## LuPtP (P-6m2, hexagonal)
r²SCAN+SOC results
mean density of states in a window of roughly ±0.2 eV centred on EF: 0.333 states/eV per atom
mean carrier speed at the Fermi energy: 6.299 10⁵ m/s

## CrB-type NbB (Cmcm, orthorhombic), (100) surface, thickness t = 9.8 Å
LDA results
mean density of states in a window of roughly ±0.2 eV centred on EF: 0.522 states/eV per atom

## ScPdAuAg (I-4m2), (100) surface, 8.0 Å film
LDA results
mean density of states in a window of roughly ±0.2 eV centred on EF: 0.788 states/eV per atom

## LaFe2Si (R3m, rhombohedral), (11-20) surface, thickness t = 3.9 Å
mBEEF results
mean density of states in a window of roughly ±0.2 eV centred on EF: 0.837 states/eV per atom
DOS spin polarization near EF: -30.85 %
max. atomic spin moment ms: 2.578 μB

## ScNi8P2 (C2/m, monoclinic), (001) surface, thickness t = 6.7 Å
PBEsol results
mean density of states in a window of roughly ±0.2 eV centred on EF: 0.643 states/eV per atom

## Ca2Ir2Ga (Immm, orthorhombic), (100) surface, thickness t = 6.0 Å
PBEsol results
remark: doubtful
mean density of states in a window of roughly ±0.2 eV centred on EF: 0.720 states/eV per atom

## Y2AuSi2 (P4/mbm), (100) surface, 13.6 Å film
v2-sregTM results
mean density of states in a window of roughly ±0.2 eV centred on EF: 0.517 states/eV per atom

## LaTaSi3 (P6_3/mmc, hexagonal), (11-20) surface, thickness t = 12.4 Å
PBEsol results
mean density of states in a window of roughly ±0.2 eV centred on EF: 0.613 states/eV per atom